C$_{4}$H$_{3}$N$_{3}$ (space group Pc, monoclinic), uniaxial [001] strain of +3%; HSE06+D3; theoretical band gap 5.45 eV
C$_{3}$H$_{6}$MoN$_{2}$O$_{6}$ (space group P2$_{1}$/m, monoclinic); evGW0@r2SCAN; theoretical band gap 6.04 eV
Nb$_{3}$Mo$_{2}$Al (space group P4/mmm, tetragonal); MGGAC; theoretical band gap 0.00 eV
Co$_{2}$Ga$_{2}$Se$_{5}$ (space group P-3m1, trigonal), pressurized to 3 GPa; rVV10; theoretical band gap 0.00 eV
TaCo$_{2}$ (space group Fd-3m, cubic), same cell size and shape as PuCo$_{2}$; rev-vdW-DF2; theoretical band gap 0.00 eV
PtVGeSi (space group P4mm, tetragonal), same cell size and shape as PtNiGeSi; DFT-HSE06; theoretical band gap 0.00 eV
ZrTaS$_{2}$Te$_{2}$ (space group P3m1, trigonal), uniaxial [1-100] strain of -3.6%; DFT-r2SCAN; theoretical band gap 0.00 eV
B2AsBi (space group R3m); DFT-HSE06; theoretical band gap 0.74 eV
Zr$_{3}$ZnIn$_{2}$ (space group P4/mmm, tetragonal); DFT-HSE06; theoretical band gap 0.00 eV
CdIn2SiO6 (space group R-3); DFT-HSE06; theoretical band gap 2.83 eV
CrAu$_{2}$ (space group Pnma, orthorhombic), pressurized to 3 GPa; PBEsol+DMFT; theoretical band gap 0.00 eV
CuAl$_{3}$ (space group Pm-3m, cubic); DFT-r2SCAN; theoretical band gap 0.00 eV